scalar-relativistic CCSD(T) predicts that a free pair of neutral magnesium and osmium atoms (state: lowest found, energy reference: free atoms) (remark: not checked against measurements; lacks spin-orbit coupling, which matters here; less sure, as one determinant describes the pair poorly) has an interaction energy (0.9 Å apart) of 170.8 eV.
r²SCAN predicts that an In atom (bonded to 6 O; 3.77 Å from the defect) at interstitial H (charge -1; as a hydroxyl; nearest metals In at 2.6 Å, In at 2.7 Å, In at 2.7 Å, Zn at 2.9 Å and Zn at 3.1 Å) in amorphous InZnO_x (In/Zn = 1/1) (remark: such values missed their lab check, which had only other elements; a learned potential made the glass; metals trap two of the electrons, and in HSE06 such forms are almost never as stable as charge +1; includes a lasting rearrangement of the glass) has a quadrupole coupling C_Q of ¹¹⁵In of -103 MHz and a field-gradient asymmetry η of 0.58.
LC-ωPBE-D3(BJ)/SMD//B3LYP-D4 gives H3PO4 attack on a Si(OSiH3)2(OH)-OH cluster representing SiO2 with Si–O bond rupture in aqueous medium (3 extra explicit H2O, [etchant] = 1 M, associative pathway) (remark: this method missed its lab check) a Gibbs energy barrier at 25 °C (largest rise from the reactants or any minimum reached first) of 61.7 kJ/mol and a log10 of the Eyring rate per bond in s⁻¹ (25 °C, 1 mol/L of etchant) of 2.0.
r2SCAN on r2SCAN+rVV10 geometries gives a free-standing (011) slab of polar orthorhombic (Pca21) ZrO2 with 8 cation layers (polar axis ∥ c, biaxial strain ε = +1.5%, 1 × (OH⁻ on the +P face, H⁺ on the −P face) added per 39 Å² surface cell) (remark: not checked against measurements) a surface energy (mean of both faces, relative to the equally strained crystal and free H2O at 0 K) of 1.14 J/m2, an energy relative to the bulk monoclinic (P21/c) phase without strain and free H2O at 0 K of 407.6 meV per cation and an energy of the equally strained crystal that it was cut from relative to the bulk monoclinic (P21/c) phase without strain of 60.4 meV per cation.
RPBE//rev-vdW-DF2 gives CCHC(CC)CHCHCC on O-precovered Ru(0001) (9.8 O/nm²) (surface cell area 1.02 nm²) (remark: the same calculation in rev-vdW-DF2 missed its lab check on clean surfaces; the layer rearranges into a higher form than its reference, and a lower one may exist; an adsorbed state may be short-lived) a formation energy (against CH4(g) and H2(g)) of 17.24 eV and a change in adsorption energy from the clean surface (positive if weaker) of 4.15 eV.
optB88-vdW//rev-vdW-DF2 predicts that skutterudite cobalt triphosphide (remark: not checked against measurements) has a harmonic enthalpy of formation at 298 K (from solid Co and black phosphorus) of -0.497 eV/atom.
r²SCAN gives a Zn atom (with a share of the trapped electrons; neighbours O at 1.98, 2.05 and 2.23 Å; nearest metal In at 2.66 Å; 1.99 Å from the defect) at an O vacancy holding one H (charge -1; as H on metal; the missing O was bonded to 2 In, 1 Ga and 1 Zn; nearest metals In at 1.9 Å, Ga at 1.9 Å, Zn at 2.0 Å, In at 2.7 Å and Ga at 3.6 Å) in a-InGaZnO4 model prepared by cooling at 270 K/ps (remark: such values missed their lab check; a learned potential made the glass; it may ionize in a larger cell; metals trap two of the electrons, and in HSE06 such forms are almost never as stable as charge +1) a quadrupole coupling C_Q of ⁶⁷Zn of 15.4 MHz and a field-gradient asymmetry η of 0.77.
PBE0-D3(BJ)//ωB97X-D3(BJ) gives the gas-phase dissociative electron attachment e⁻ + RuCl2(NH2) → RuCl(NH2)⁻ + Cl (remark: not checked against measurements) a thermochemical threshold energy at 0 K of 1.41 eV.
rev-vdW-DF2 gives the loss of one I atom from adsorbed AlHI2 to the Al/Rh-terminated RhAl(110) surface, leaving AlHI* and I* (remark: this method puts whole depositions too far uphill; a bond is so stretched that an adsorbate may be little more than its pieces) a reaction energy (each species adsorbed separately) of -0.43 eV.
r2SCAN+rVV10 gives free-standing monolayer 1H-MoS2 with Re in place of one Mo (in-plane supercell, number of atoms = 81) (remark: the spin state depends on the k-mesh) a highest filled level relative to the vacuum of -4.59 eV and a lowest empty level relative to the vacuum of -4.41 eV.
ωB97M-V//ωB97X-D3(BJ) predicts that the gas-phase dissociative electron attachment e⁻ + SnMe3(OiPr) → SnMe2(OiPr)⁻ + CH3 (remark: not checked against measurements) has a thermochemical threshold energy at 0 K of 0.96 eV.
HSE06 ΔSCF on r2SCAN+rVV10 geometries gives a C atom (in C5H7O2; bonded to 3 H and C; one of 2 alike) of reacted acetylacetone (enol) (split into C5H7O2 (on Zn) and H (on O)) on hydroxyl-terminated wurtzite ZnO(0001) with bridging OH at a surface density of 5.6 nm⁻² (coverage 0.92 × 10¹⁴ cm⁻²) (remark: not checked against measurements; the slab has an unscreened polarization field; other products may be lower) a core-level C 1s binding-energy shift (relative to C bonded to 3 H and C in gaseous Hacac, 1.50 Å from its heavy neighbour) of -1.87 eV.
ωB97M(2)//PBE0-D3(BJ) predicts that the gas-phase reaction AlH2(NEt2) → AlH + HNEt2 (remark: not checked against measurements) has a reaction enthalpy at 298 K of 204.8 kJ/mol.
RPBE//rev-vdW-DF2 gives the reaction Ir(MeCp)(cod)* → Ir(cod)* + (MeCp)* on Ir(111) precovered with 0.6 (MeCp) per nm² (1.61 nm² cell, cod: 1,5-cyclooctadiene) (remark: any barrier to entering the layer is left out; the saddle is mainly another motion than the bond's breaking) an energy of the transition state relative to the gas-phase reactant of 2.25 eV.
r²SCAN gives the coherent twin boundary on (111) in InAs in F-43m (a rotation twin, under 2% tensile biaxial strain in the plane) an expansion normal to the fault of 0.011 Å and a step in an electron's potential energy across the fault (going towards the cation face) of 0.021 eV.
PBE0-D3(BJ)//ωB97X-D3(BJ) predicts that gaseous PtO(CH3)2(cod) (cod: 1,5-cyclooctadiene) (remark: a species has a lower, rearranged form) has an energy of the triplet relative to the singlet of 34.0 kJ/mol.
LAK on r2SCAN geometries predicts that an O atom (bonded to 2 In, 1 Ga and 1 Zn; 3.16 Å from the defect) at an O vacancy holding one H (charge -1; as H on metal; the missing O was bonded to 1 In, 2 Ga and 1 Zn; nearest metals Ga at 1.7 Å, Ga at 1.7 Å, Zn at 1.9 Å, In at 2.6 Å and Ga at 3.2 Å) in amorphous multicomponent oxide with In, Ga and Zn cations in a mole ratio of 1:3:6 (remark: such values missed their lab check; a learned potential made the glass; metals trap two of the electrons, and in HSE06 such forms are almost never as stable as charge +1) has a quadrupole coupling C_Q of ¹⁷O of 1.82 MHz.
PBE0-D3(BJ)/SMD//B3LYP-D4 gives NH4⁺-assisted cleavage by F⁻ of the Si–O bond in a Si(OSiH3)F2-OSiH3 cluster representing SiO2 in water (associative reaction path, 1 M etchant as a preformed complex, 3 added explicit waters) (remark: this method missed its lab check) a Gibbs energy barrier at 25 °C (largest rise from the reactants or any minimum reached first) of 48.9 kJ/mol and a log10 of the Eyring rate per bond in s⁻¹ (25 °C, 1 mol/L of preassociated etchant) of 4.2.
RPBE ΔSCF on r2SCAN+rVV10 geometries predicts that a surface Al atom (bonded to 6 Ru and 3 Al, and to 2 C and W of the adsorbate; 0.1 Å below the adsorbate-free surface's top heavy atom) beside intact adsorbed W(CO)6 on bare RuAl(110) (coverage 1.00 per nm²) (remark: its lab check passed, but had no case like this; at best metastable, as a reacted form is lower) has a core-level Al 2p3/2 binding-energy shift (relative to the substrate's own line) of 0.78 eV.
r2SCAN on HSE06 geometries predicts that a Pd substitutional in diamond cubic silicon (charge +1, spin 1/2, about C3v symmetry, nucleus: Si with 4 Si at 2.35 to 2.36 Å, 3.76 Å from the atom with the most spin, mean of 3 alike) has a net spin on the atom (in its Voronoi cell) of 0.032 electrons.
ωB97M(2)//PBE0-D3(BJ) predicts that the gas-phase reaction ReCp(CO)2(CNMe) → ReCp(CO)2 + CNMe (CNMe: methyl isocyanide) (remark: not checked against measurements) has a bond dissociation enthalpy at 298 K of 289.8 kJ/mol.
r2SCAN with semicore states predicts that a Zn atom (bonded to 4 O at 1.91 to 2.06 Å) in amorphous multicomponent oxide with In, Ga and Zn cations in a mole ratio of 1:3:2 (pristine structure from quench run 5) (remark: such values missed their lab check; a learned potential made the glass; the sign means little, as η is near 1) has a quadrupole coupling C_Q of ⁶⁷Zn of 12.6 MHz.
PBE0-D3(BJ)//ωB97X-D3(BJ) predicts that the gas-phase dissociation AsH2(tBu) → AsH(tBu) + H (remark: not checked against measurements) has a bond dissociation energy at 0 K of 3.01 eV.
PW6B95-D3(BJ) on a saddle from the learned potential OrbMol-v2 predicts that the gas-phase oxidative addition MoCl4 + H2 → MoH2Cl4 (remark: not checked against measurements; DFT didn't confirm this saddle) has a transition-state electronic energy relative to the separated reactants (triplet path) of 259.2 kJ/mol.
r2SCAN+rVV10 predicts that the band of the rock of NH2 bonded to Si (the higher in wavenumber of 2 such; 5 modes per cell) at the reacting site after the step N-MoF5* + N2H4 → N-MoF4(NHNH2)* + HF (earlier: MoF6 binds at N-H and loses F as HF; one surface proton had also moved) on β-Si3N4(0001) with 6.0 NH2 and 6.0 NH per nm² (1.5 nm² cell) (remark: such values missed their lab check in r2SCAN+rVV10; the product may have lower forms; less sure, as it couples to atoms that were held) has a harmonic wavenumber of the band's lowest mode of 849 cm-1 and a harmonic wavenumber of the band's highest mode of 896 cm-1.
PBEsol on HSE06 geometries predicts that Si at the Hf position in monoclinic HZO in Pc (polar orthorhombic phase, Hf and Zr in alternate (001) planes, charge +1, spin 1/2, about C1 symmetry, nucleus: Zr with 7 O at 2.10 to 2.22 Å, 2.14 Å from the atom with the most spin) (remark: the isotropic part lacks core polarization) has an axial ⁹¹Zr hyperfine coupling b (A∥ = a + 2b) of 0.36 MHz.
r2SCAN-D4//ωB97X-D3(BJ) gives the dissociative (e,2e) reaction of gas-phase CF2BrI leading to neutral CF2Br and the I⁺ ion a thermochemical threshold energy at 0 K of 12.31 eV.
HSE06 gives an O vacancy near an interface of the HfO2/SiO2/Si(001) stack (2.1 Å into the amorphous SiO2 from interface 3, the second interface of SiO2 with HfO2, total charge 0, reaction: Si-Si + H2 → Si-H + H-Si) (remark: one path at one site in one model; may include a change elsewhere in the stack; not checked against measurements) a forward barrier of 1.91 eV, a reverse barrier of 3.49 eV and a reaction energy (final less initial state) of -1.58 eV.
rev-vdW-DF2 gives the solid-to-gas conversion of 1/2 Co2(CO)8 into CoC4O4 (molecular solid, P21/m, 4 f.u. per primitive cell) (remark: this method missed its lab check on differences between like compounds; probably too high, as the crystal has no thermal expansion or disorder) a sublimation entropy at 298 K and 1 bar of 230 J/(mol K).
r2SCAN-D4/SMD//B3LYP-D4 predicts that Cl⁻-mediated splitting of WO2(OH)-OWO2OH (WO3 model cluster) at its W–O bond under aqueous conditions (explicit solvation by 3 further H2O, 1 mol dm⁻³ etchant, mechanism in which the metal first coordinates the new ligand) (remark: this method missed its lab check; includes the metal's uptake of water; the metal may hold too few waters; forms with a further bridge, which can be much lower, were left out) has a Gibbs energy of the product complex relative to the separated reactants (25 °C) of -11.4 kJ/mol.
r2SCAN on HSE06 geometries gives a pair made of Al at the Si position and an O-site vacancy in alpha-quartz silica in P3_221 (charge 0, spin 1/2, about C1 symmetry, nucleus: Al with 3 O at 1.67 to 1.69 Å, part of the defect, 3.09 Å from the atom with the most spin) (remark: this charge is never the stable one) a quadrupole coupling eQVzz/h of ²⁷Al of 25.2 MHz and a net spin on the atom (in its Voronoi cell) of 0.154 electrons.
r2SCAN-D4//PBE0-D3(BJ) predicts that the gas-phase reaction Al(CH3CH(CH2)CH3)2Cl → Al(CH3CH(CH2)CH3)(CH3)Cl + CH3CHCH2 (remark: not checked against measurements) has a reaction enthalpy at 298 K of 79.1 kJ/mol.